Calculated properties

Q: What does DFT (r2SCAN) give for tetragonal RbNaOsO$_{4}$ (No. 82)?
A: The electrons per atom (filled shells, Rb 4p) is 6.0, the band centre from the valence band top (filled shells, Rb 4p) is -10.30 eV, the electrons per atom (filled shells, Os 5d) is 5.1, the band centre from the valence band top (filled shells, Os 5d) is -5.40 eV, the electrons per atom (filled shells, O 2p) is 4.8 and the band centre from the valence band top (filled shells, O 2p) is -3.74 eV.

Q: What does DFT (r2SCAN) give for tetragonal TaVRhIr (No. 119)?
A: The electrons per atom (filled shells, Ir 5d) is 7.9 and the band centre from the Fermi level (filled shells, Ir 5d) is -3.50 eV.

Q: What does r2SCAN+U+rVV10 give for triclinic C$_{10}$H$_{22}$CoN$_{4}$O$_{16}$P$_{4}$ (No. 2)?
A: The electrons per atom (filled shells, N 2p) is 3.2, the band centre from the valence band top (filled shells, N 2p) is -6.26 eV, the electrons per atom (filled shells, H 1s) is 0.5, the band centre from the valence band top (filled shells, H 1s) is -7.18 eV, the electrons per atom (filled shells, Co 3d) is 7.2 and the band centre from the valence band top (filled shells, Co 3d) is -2.05 eV.

Task: estimate the r2SCAN+rVV10 result for orthorhombic InGaAlSb$_{3}$ (No. 44).
Answer: electrons per atom (filled shells, Al 3p) 1.9, electrons per atom (filled shells, Sb 5s) 1.4, band centre from the valence band top (filled shells, Sb 5s) -9.54 eV, electrons per atom (filled shells, Sb 5p) 3.5 and band centre from the valence band top (filled shells, Sb 5p) -2.76 eV